DFT results

Within r²SCAN, BaCa2Pt9 in R-3m is found to have a mean atoms-in-molecules (AIM) charge on Ba of 1.32 e, a mean atoms-in-molecules (AIM) charge on Ca of 1.44 e and a mean atoms-in-molecules (AIM) charge on Pt of -0.47 e. Ca$_{3}$Tl$_{5}$ in Cmcm was studied in r²SCAN, where its Fermi-level density of states equals 0.40 per eV per atom.